Computed values

A (100)-cut slab of SrInN (ca. 10 Å thick, in the ordered crystal's own setting) was studied in DFT-HSE06, where its calculated band gap Eg equals 0.00 eV.
Within DFT-HSE06, In3P2As (Cc) is found to have a calculated band gap Eg of 1.06 eV.
A sheet of Ga2SeS (P2/m) (2 layers) was studied in HISS, where its calculated band gap Eg equals 3.00 eV.
Within DFT-HSE06, the ordered ZnS0.25Se0.75(010) surface (Cm) (film 5.9 angstroms in thickness) is found to have a calculated band gap Eg of 3.06 eV.
the Rb4IrO4(010) surface (C2/m) (film 6.5 angstroms in thickness) was studied in HSE03, where its calculated band gap Eg equals 1.28 eV.
Ca2PdIn (P4/mmm) was studied in DFT-HSE06, where its calculated band gap Eg equals 0.00 eV.
Within r²SCAN+D3(BJ), the Rh2AgSn4(10-11) surface (R-3m) (film 3.6 angstroms in thickness) is found to have a calculated band gap Eg of 0.00 eV.
Within HISS, Cs2RbNbOF5 (I4mm) is found to have a calculated band gap Eg of 0.00 eV.
the TaFePt2(100) surface (I4/mmm) (film 3.8 angstroms in thickness) was studied in HISS, where its calculated band gap Eg equals 0.00 eV.
Within DFT-HSE06, Hf6TeS (I222) is found to have a calculated band gap Eg of 0.00 eV.
Within DFT (LDA), Sr2RuH6 (Fm-3m) is found to have a calculated band gap Eg of 2.11 eV.
Within DFT-HSE06, a (0001)-cut slab of Sc6Sn2O (about 10 Å thick, orientation given in the ordered crystal's axes, with gallium in place of the outermost scandium) is found to have a calculated band gap Eg of 0.00 eV.